Task: estimate the DFT-r2SCAN result for CsCl-type uranium arsenide.
Answer: mean Bader basin volume (U) 21.5 Å³ and mean Bader basin volume (As) 22.9 Å³

Task: estimate the r²SCAN+rVV10 result for C16H10O5 in #7.
Answer: mean Bader basin volume (C) 9.4 Å³, mean Bader basin volume (H) 6.1 Å³ and mean Bader basin volume (O) 16.2 Å³

Task: estimate the DFT-r2SCAN result for CrFeNi3 in C2/m.
Answer: mean Bader basin volume (Cr) 10.6 Å³, mean Bader basin volume (Fe) 10.5 Å³ and mean Bader basin volume (Ni) 11.8 Å³

Task: estimate the r²SCAN+rVV10 result for PtAsSe4 in #12.
Answer: mean Bader basin volume (Pt) 17.4 Å³, mean Bader basin volume (As) 15.8 Å³ and mean Bader basin volume (Se) 25.0 Å³

Q: What does DFT-r2SCAN give for Sc6PSe2S3 in #12?
A: The mean Bader basin volume (Sc) is 11.0 Å³, the mean Bader basin volume (P) is 27.0 Å³, the mean Bader basin volume (Se) is 28.3 Å³ and the mean Bader basin volume (S) is 25.3 Å³.

Task: estimate the r²SCAN+U result for K3PuO4(OH)2·2H2O in #14.
Answer: mean Bader basin volume (K) 19.1 Å³, mean Bader basin volume (Pu) 13.4 Å³, mean Bader basin volume (O) 16.9 Å³ and mean Bader basin volume (H) 1.8 Å³

Task: estimate the r²SCAN+U result for SnMoF5 in C2/c.
Answer: mean Bader basin volume (Sn) 21.6 Å³, mean Bader basin volume (Mo) 12.9 Å³ and mean Bader basin volume (F) 14.4 Å³

Task: estimate the DFT-r2SCAN result for CaPt3Ga6 in #11.
Answer: mean Bader basin volume (Ca) 14.0 Å³, mean Bader basin volume (Pt) 24.4 Å³ and mean Bader basin volume (Ga) 15.2 Å³

Q: What does DFT-r2SCAN give for Y3Co6Ge5 in #59?
A: The mean Bader basin volume (Y) is 14.7 Å³, the mean Bader basin volume (Co) is 14.1 Å³ and the mean Bader basin volume (Ge) is 19.0 Å³.

Task: estimate the r²SCAN+rVV10 result for C4H14Cl2N2 in #14.
Answer: mean Bader basin volume (C) 8.1 Å³, mean Bader basin volume (H) 4.9 Å³, mean Bader basin volume (N) 13.0 Å³ and mean Bader basin volume (Cl) 34.4 Å³

Q: What does r²SCAN+rVV10 give for Ta2RhSe6 in #12?
A: The mean Bader basin volume (Rh) is 15.1 Å³, the mean Bader basin volume (Ta) is 13.2 Å³ and the mean Bader basin volume (Se) is 26.6 Å³.

Task: estimate the DFT-r2SCAN result for RaTe2O6 in #63.
Answer: mean Bader basin volume (Ra) 28.4 Å³, mean Bader basin volume (Te) 12.2 Å³ and mean Bader basin volume (O) 14.0 Å³

Q: What does r²SCAN+U give for Rb4NpPu3O12 in #139?
A: The mean Bader basin volume (Rb) is 22.0 Å³, the mean Bader basin volume (Np) is 13.9 Å³, the mean Bader basin volume (Pu) is 15.2 Å³ and the mean Bader basin volume (O) is 14.4 Å³.

Task: estimate the DFT-r2SCAN result for Ba3In2Ge3 in #63.
Answer: mean Bader basin volume (Ba) 30.4 Å³, mean Bader basin volume (In) 27.0 Å³ and mean Bader basin volume (Ge) 34.4 Å³

Q: What does r²SCAN+rVV10 give for LaMg2Bi3 in #26?
A: The mean Bader basin volume (La) is 25.5 Å³, the mean Bader basin volume (Mg) is 8.0 Å³ and the mean Bader basin volume (Bi) is 46.3 Å³.

Q: What does DFT-r2SCAN give for Sr6Ga2Bi in #71?
A: The mean Bader basin volume (Sr) is 27.7 Å³, the mean Bader basin volume (Ga) is 48.1 Å³ and the mean Bader basin volume (Bi) is 70.2 Å³.

Q: What does DFT-r2SCAN give for La8ZnAl2 in #71?
A: The mean Bader basin volume (La) is 30.3 Å³, the mean Bader basin volume (Zn) is 31.9 Å³ and the mean Bader basin volume (Al) is 33.6 Å³.

Q: What does DFT-r2SCAN give for iron ditelluride (FeTe2) in #205?
A: The mean Bader basin volume (Fe) is 13.5 Å³ and the mean Bader basin volume (Te) is 30.3 Å³.

Q: What does r²SCAN+U give for CsBaNpBr6 in #163?
A: The mean Bader basin volume (Cs) is 41.5 Å³, the mean Bader basin volume (Ba) is 29.2 Å³, the mean Bader basin volume (Np) is 22.5 Å³ and the mean Bader basin volume (Br) is 45.5 Å³.

Task: estimate the r²SCAN+rVV10 result for Sr2Sn2As2P in #12.
Answer: mean Bader basin volume (Sr) 20.4 Å³, mean Bader basin volume (Sn) 27.2 Å³, mean Bader basin volume (As) 36.9 Å³ and mean Bader basin volume (P) 33.2 Å³

Q: What does r²SCAN+rVV10 give for C3H6LiO7P in #2?
A: The mean Bader basin volume (Li) is 3.1 Å³, the mean Bader basin volume (H) is 2.9 Å³, the mean Bader basin volume (C) is 8.2 Å³, the mean Bader basin volume (P) is 2.9 Å³ and the mean Bader basin volume (O) is 16.7 Å³.

Q: What does DFT-r2SCAN give for Mn5Sb4 in #87?
A: The mean Bader basin volume (Mn) is 14.0 Å³ and the mean Bader basin volume (Sb) is 33.0 Å³.

Task: estimate the DFT-r2SCAN result for Y2CoRu3Si4 in #115.
Answer: mean Bader basin volume (Y) 14.6 Å³, mean Bader basin volume (Co) 14.4 Å³, mean Bader basin volume (Ru) 19.6 Å³ and mean Bader basin volume (Si) 14.5 Å³

Q: What does DFT-r2SCAN give for AcC2 in #139?
A: The mean Bader basin volume (Ac) is 24.3 Å³ and the mean Bader basin volume (C) is 16.4 Å³.

Q: What does r²SCAN+rVV10 give for AuS2Cl2 in #2?
A: The mean Bader basin volume (Au) is 20.5 Å³, the mean Bader basin volume (S) is 23.9 Å³ and the mean Bader basin volume (Cl) is 28.7 Å³.

Task: estimate the DFT-r2SCAN result for ScFeRh4Al2 in #123.
Answer: mean Bader basin volume (Sc) 9.1 Å³, mean Bader basin volume (Fe) 10.2 Å³, mean Bader basin volume (Rh) 20.0 Å³ and mean Bader basin volume (Al) 6.4 Å³

Q: What does r²SCAN+rVV10 give for C13H10N2O8 in #2?
A: The mean Bader basin volume (C) is 8.3 Å³, the mean Bader basin volume (H) is 3.4 Å³, the mean Bader basin volume (O) is 16.4 Å³ and the mean Bader basin volume (N) is 14.2 Å³.

Task: estimate the DFT-r2SCAN result for Nb12VAl3 in #47.
Answer: mean Bader basin volume (Nb) 18.0 Å³, mean Bader basin volume (V) 14.2 Å³ and mean Bader basin volume (Al) 15.8 Å³

Task: estimate the r²SCAN+U result for Fe10OF19 in #38.
Answer: mean Bader basin volume (Fe) 9.5 Å³, mean Bader basin volume (O) 14.1 Å³ and mean Bader basin volume (F) 13.3 Å³

Task: estimate the DFT-r2SCAN result for MgSn3 in I4/mmm.
Answer: mean Bader basin volume (Mg) 8.6 Å³ and mean Bader basin volume (Sn) 31.2 Å³

Task: estimate the r²SCAN+rVV10 result for Sr2PtBiN in #123.
Answer: mean Bader basin volume (Sr) 19.3 Å³, mean Bader basin volume (Pt) 27.3 Å³, mean Bader basin volume (Bi) 44.1 Å³ and mean Bader basin volume (N) 13.7 Å³

Q: What does r²SCAN+rVV10 give for Ca2In3Bi3 in #47?
A: The mean Bader basin volume (Ca) is 15.0 Å³, the mean Bader basin volume (In) is 29.0 Å³ and the mean Bader basin volume (Bi) is 36.2 Å³.